compound, case, theory, remark, quadrupole coupling C_Q of ¹⁷O [MHz]
amorphous InGaZnO4 (cooled at 270 K/ps), "O atom (bonded to 2 In and 2 Zn; to 2 In and 1 Zn without the defect; 3.08 Å from the defect) at interstitial H (charge +1; as a hydroxyl; nearest metals Zn at 2.4 Å, Zn at 2.6 Å, In at 2.7 Å, Ga at 3.0 Å and In at 3.0 Å)", LAK on r2SCAN geometries, such values missed their lab check; a learned potential made the glass; includes a lasting rearrangement of the glass, 3.90